{"compound": "CH2C(O)CHC(CH)O adsorbed on Rh(111) precovered with 3.0 I per nm²", "system": "1.01 nm² cell", "method": "rev-vdW-DF2", "minimum adsorbate–surface C–Rh distance [Å]": 2.04, "minimum adsorbate–surface O–Rh distance [Å]": 2.06, "longest intra-adsorbate C-C bond length [Å]": 1.50, "longest C-O bond length in the adsorbate [Å]": 1.31}